Simulation summary

crystal & space group & theory & result \\
\hline
monoclinic Mn$_2$Na$_3$SbO$_6$ & C2/m, monoclinic & r2SCAN & density 4.72 g/cm³; energy above competing phases 46 meV/atom; cohesive energy 4.32 eV/atom \\
monoclinic Mg$_4$Ag$_2$Ga$_5$ intermetallic & P2/m, monoclinic & r2SCAN & density 5.49 g/cm³; energy above competing phases 47 meV/atom; cohesive energy 2.55 eV/atom; states at Fermi level 0.32 per eV per atom \\
trigonal hafnium aluminum tin phosphide Hf$_{36}$AlSn$_{18}$P$_{17}$ & P$\bar{3}$m1, trigonal & r2SCAN & density 10.22 g/cm³; energy above competing phases 80 meV/atom; cohesive energy 5.69 eV/atom; states at Fermi level 0.66 per eV per atom \\
monoclinic Na$_5$SbO$_5$ & C2/m, monoclinic & r2SCAN & density 3.71 g/cm³; energy above competing phases 9 meV/atom; cohesive energy 3.71 eV/atom \\